Calculated properties

At the LDA level, TaSi (space group Cmmm) shows an average volume per atom of 15 Å³/atom.
According to PBEsol, ScCdInO4 (space group R3m) (-3% biaxial strain in (11-20), no Poisson relaxation) has an electron band mass of 0.29 m₀.
According to PET-MAD-S 1.6 (machine-learned potential), SnSi3 (space group R3m) (remark: without LO-TO splitting) has a highest optical phonon frequency at Γ of 471 cm^-1.
According to PBEsol, ZrTaCoSi2 (space group I-4m2) (-2% biaxial strain in the (001) plane) has a magnetic moment of 0.3 μ_B/atom.
At the PBEsol level, KLaCr2O6 (space group P4/mmm) (at 2 GPa) shows a magnetic moment of 0.4 μ_B/atom.
At the PBE level, FeCo2Se4 (space group C2/m) shows an average volume per atom of 17 Å³/atom.
At the vdW-DF2 level, LiInO2 (space group P4/mmm) (at 20 GPa) shows a frequency of the lowest Γ-point optical mode (negative values denote imaginary frequencies) of -398.1 cm^-1.
At the optB88-vdW level, wurtzite MgTe (+1.5% biaxial strain in (0001), no Poisson relaxation) shows an electron band mass of 0.17 m₀.
At the PBE level, Nb2VW3 (space group Cmmm) shows a DOS within ~0.2 eV of EF of 0.726 states/eV per atom.
According to PBE, LaIr3GeSi (space group P6/mmm) (-4.5% biaxial strain in (0001), no Poisson relaxation) (remark: doubtful) has a DOS within ~0.4 eV of EF of 0.289 states/eV per atom.
At the LDA level, Nb3V3Sn2 (space group R32) (+1.6% biaxial strain parallel to (0001)) shows a relative change in the (0001) interplanar spacing of -1.893 %.
According to PBEsol, Bi2GaInS6 (space group P-6m2) (-3% [0001] uniaxial strain) has a mean lateral strain ε_lat of 1.219 %.